Calculated properties

CdTiBr5Cl, 2D form by GGA-PBE => IP 7.1 eV